We ran SevenNet-0 (machine-learned potential) on Ga₄As₃Bi [Pmm2] (+1.5% biaxial strain in the (001) plane) and found that its energy relative to the unstrained cell is 2.053 meV/atom and its mean in-plane stress, positive in tension is 0.837 GPa.
When HfZrTi₂O₈ [Pmm2] is calculated with MACE-MPA-0+D3(BJ) (machine-learned potential), the volume is 10.6 Å³ per atom.
We ran PBEsol on CoPtPdNi [Pmmm] and found that its energy of formation is 0.00 eV per atom.
We ran SevenNet-0 (machine-learned potential) on TiW₃C₂ [P6₃/mmc] and found that its volume is 12.8 Å³ per atom.
We ran LDA on orthorhombic CrVO4 [Cmcm] (remark: doubtful: it includes the strain energy of another functional's geometry) and found that its energy relative to the Cmmm structure is 54.49 meV/atom.
When EuAl₄ [I4/mmm] is calculated with r2SCAN+rVV10, the largest spin moment on one atom is 6.502 μB.
We ran PBE on BaTi2HfO6 [R32] and found that its density is 6.740 g/cm³, its mean distance to the nearest neighbour is 2.038 Å, its lattice constant a is 5.638 Å, its lattice constant c is 13.62 Å and its mean distance from the Ba site to its 3 nearest neighbours is 2.543 Å.
When CuSbSe2 [R3m] is calculated with PBE, the density is 5.361 g/cm³ and the mean distance to the nearest neighbour is 2.525 Å.